Calculated properties

Within HSE06 hybrid DFT, LiUN₂ (001) (I4₁/amd, #141) (t_film = 16.5 Å) is found to have a largest spin moment on one atom of 0.886 μB. A substitutional cobalt impurity at the tin site (Co_Sn) in rock-salt SnSe (Co doping level: 6.25%) was studied in DFT-LDA, where its largest spin moment on one atom equals 2.022 μB. Within r2SCAN meta-GGA, BeY₃CrS₇ (P6₃, #173) (remark: not the ground state) is found to have a largest spin moment on one atom of 2.839 μB. MgMnTe₂ (P4̄m2, #115) was studied in DFT (PBEsol) (remark: not the ground state), where its largest spin moment on one atom equals 4.248 μB, its magnetocrystalline anisotropy (positive for an easy axis) equals 0.071 meV/atom, its magnetocrystalline anisotropy per volume (positive for an easy axis) equals 0.355 MJ/m³ and its orbital moment of the most magnetic element equals 0.029 μB.